Compound & Symmetry & System & Functional & Remark & Result \\
\hline
MgAl₂O₄ spinel & Fd3̄m & K at the Mg position (KMg) & DD-RSH-CAM & - & nearest-neighbour K–O distance, charge state +3 2.20 Å; potassium displacement from the lattice site in the +3 charge state 0.01 Å; nearest-neighbour K–O distance, charge state +2 2.30 Å; potassium displacement from the lattice site in the +2 charge state 0.54 Å; nearest-neighbour K–O distance, charge state +1 2.17 Å; potassium displacement from the lattice site in the +1 charge state 0.12 Å \\
rutile GeO2 & P42/mnm & K on Ge's site & r2SCAN & this charge state isn't settled & nearest-neighbour K–O distance, charge state +2 2.21 Å; potassium displacement from the lattice site in the +2 charge state 0.84 Å; nearest-neighbour K–O distance, charge state -2 2.11 Å; potassium displacement from the lattice site in the -2 charge state 0.51 Å; nearest-neighbour K–O distance, charge state -3 2.17 Å; potassium displacement from the lattice site in the -3 charge state 0.42 Å \\